First-principles data

compound	symmetry	functional	remark	energy of mixing from Sr3AlO and Sr3FeO in the Pm-3m structure [meV/atom]
Sr6AlFeO2	Fm-3m	DFT-LDA	doubtful: the cell and its end members may not have kept one structure	71.17